DFT results

crystal; symmetry; method; remark; energy of mixing ΔE_mix (reference states: TiWRu6Al4 and TiWCo6Al4, both in space group Pmmm) [meV/atom]
TiWCoRu5Al4; Pmm2; BEEF-vdW; doubtful: it includes the strain energy of another functional's geometry; -3.495